DFT results

r²SCAN gives Ca2Zn5Si3 (space group P-4m2) an average partial charge on calcium by Bader partitioning of 1.40 e, an average partial charge on zinc by Bader partitioning of -0.24 e and an average partial charge on silicon by Bader partitioning of -0.53 e.

r²SCAN predicts that Pt$_{6}$Cu$_{5}$Au (space group Immm) has an average partial charge on platinum by Bader partitioning of -0.34 e, an average partial charge on copper by Bader partitioning of 0.43 e and an average partial charge on gold by Bader partitioning of -0.09 e.

r²SCAN predicts that HfTi$_{2}$NiPd$_{3}$As$_{4}$ (space group Pm) has an average partial charge on hafnium by Bader partitioning of 1.79 e, an average partial charge on titanium by Bader partitioning of 1.45 e, an average partial charge on nickel by Bader partitioning of -0.13 e, an average partial charge on palladium by Bader partitioning of -0.46 e and an average partial charge on arsenic by Bader partitioning of -0.79 e.

r²SCAN predicts that YAgGa$_{2}$Al (space group I$\bar{4}$m2) has an average partial charge on yttrium by Bader partitioning of 1.66 e, an average partial charge on silver by Bader partitioning of -0.76 e, an average partial charge on gallium by Bader partitioning of -1.08 e and an average partial charge on aluminum by Bader partitioning of 1.26 e.